Simulation summary

monoclinic TaNbW2Mo4 in P2/m, #10 by DFT (PBEsol) (remark: doubtful) → alloy formation enthalpy from the P2/m parent compounds TaNb3Mo4 and TaW3Mo4 -17.53 meV per atom